Calculated properties

[HISS] Au5 Y1 (space group F-43m): electronic density of states near the Fermi level (within about 0.4 eV) = 0.432 states/eV per atom
[HSEsol] linzhiite (iron disilicide), platinum atom occupying a silicon lattice site (Pt_Si), 25% Pt: electronic density of states near the Fermi level (within about 0.4 eV) = 0.511 states/eV per atom
[HSE06] In3 Mg5 Sr2 (space group P-4m2), neutral antisite indium on the magnesium sublattice (In_Mg) (site 4 of 4), 30-atom cell: electronic density of states near the Fermi level (within about 0.4 eV) = 0.411 states/eV per atom
[HSE06] S1 Zr2 (space group P6₃/mmc), neutral sulfur-site vacancy (V_S), 24-atom cell: electronic density of states near the Fermi level (within about 0.4 eV) = 0.410 states/eV per atom
[PBEsol] Ca1 P4 Y2 Zr1 (space group P2/m): electronic density of states near the Fermi level (within about 0.4 eV) = 0.178 states/eV per atom
[WC] Mo4 Rh5 W1 (space group P4/mmm): electronic density of states near the Fermi level (within about 0.4 eV) = 0.648 states/eV per atom
[r2SCAN] Pt1 Y2 Zn3 (space group Pmm2), aluminum atom occupying a zinc lattice site (Al_Zn) (next to 2 Pt and 1 Zn), 1 in 24: electronic density of states near the Fermi level (within about 0.4 eV) = 0.594 states/eV per atom
[PBEsol] BaPt2As2 (space group I4/mmm): electronic density of states near the Fermi level (within about 0.4 eV) = 0.477 states/eV per atom
[HSE06] Rh3 Ru4 (space group P6₃/m): electronic density of states near the Fermi level (within about 0.4 eV) = 0.796 states/eV per atom
[r2SCAN+D3(BJ)-ATM] YNbSn (space group P4/nmm), neutral Nb-on-Y antisite, 24-atom cell: electronic density of states near the Fermi level (within about 0.4 eV) = 0.713 states/eV per atom
[PBEsol] Ag1 Ca1 Cu4 (space group F-43m), neutral antisite copper on the silver sublattice (Cu_Ag), 24-atom cell: electronic density of states near the Fermi level (within about 0.4 eV) = 0.418 states/eV per atom
[r2SCAN+rVV10+SOC] Al6 Cu6 Ti1 (space group C2/m): electronic density of states near the Fermi level (within about 0.4 eV) = 0.308 states/eV per atom
[r2SCAN+SOC] C1 Ge1 Si3 (space group Cm), neutral carbon-site vacancy (V_C) (next to 1 Ge and 3 Si), 40-atom cell: electronic density of states near the Fermi level (within about 0.4 eV) = 0.137 states/eV per atom
[HSE06] Hf5 N2 Zr2 (space group C2/m): electronic density of states near the Fermi level (within about 0.4 eV) = 0.637 states/eV per atom
[PBEsol] B3 Co1 Fe1 Ni1 (space group Cm), copper atom occupying a nickel lattice site (Cu_Ni) (site 2 of 2), 1 in 6: electronic density of states near the Fermi level (within about 0.4 eV) = 0.480 states/eV per atom, spin polarization P close to the Fermi level = -4.14 %, total magnetic moment per cell = 3.35 μ_B, maximum spin magnetic moment on a single atom = 0.685 μ_B
[r2SCAN] Mo1 N4 Nb3 (space group Amm2), carbon atom occupying a nitrogen lattice site (C_N) (next to 1 Mo and 5 Nb), 12.5% C: electronic density of states near the Fermi level (within about 0.4 eV) = 0.135 states/eV per atom
[HSE06] Rb4Fe2S5 (space group P-1), neutral Fe vacancy (site 2 of 2), 44-atom cell (remark: not the ground state): electronic density of states near the Fermi level (within about 0.4 eV) = 0.147 states/eV per atom, spin polarization P close to the Fermi level = 54.10 %, total magnetic moment per cell = 24 μ_B, maximum spin magnetic moment on a single atom = 3.594 μ_B
[r2SCAN] Fe1 Mn1 P2 Zr1 (space group I-4m2), neutral manganese-site vacancy (V_Mn), 25-atom cell: electronic density of states near the Fermi level (within about 0.4 eV) = 0.585 states/eV per atom
[PBEsol] Co1 Ge2 Hf2 (space group Cmmm), iron atom occupying a cobalt lattice site (Fe_Co), 1 in 6 (remark: doubtful: it relaxed to a cell whose proportions differ from the given one's by over 8%): electronic density of states near the Fermi level (within about 0.4 eV) = 0.468 states/eV per atom, spin polarization P close to the Fermi level = 0.02 %, total magnetic moment per cell = 0.519 μ_B, maximum spin magnetic moment on a single atom = 0.500 μ_B
[r2SCAN] Ge1 Hf2 (space group I4/mcm), manganese atom occupying a germanium lattice site (Mn_Ge), 1 in 8: electronic density of states near the Fermi level (within about 0.4 eV) = 0.608 states/eV per atom, spin polarization P close to the Fermi level = -3.90 %, total magnetic moment per cell = 3.399 μ_B, maximum spin magnetic moment on a single atom = 2.970 μ_B
[HSE06] C5 F1 Ti6 (space group C2/m), nitrogen atom occupying a carbon lattice site (N_C) (site 2 of 3), 1 in 20: electronic density of states near the Fermi level (within about 0.4 eV) = 0.251 states/eV per atom
[r2SCAN+rVV10] Au1 Co2 V2 (space group P4/mbm), neutral gold-site vacancy (v_Au), 30-atom cell: electronic density of states near the Fermi level (within about 0.4 eV) = 0.923 states/eV per atom
[PBEsol] L12 PdCu₃, bismuth atom occupying a palladium lattice site (Bi_Pd), 1 in 8: electronic density of states near the Fermi level (within about 0.4 eV) = 0.317 states/eV per atom
[optB88-vdW] C1 Y3 (space group Immm): electronic density of states near the Fermi level (within about 0.4 eV) = 1.149 states/eV per atom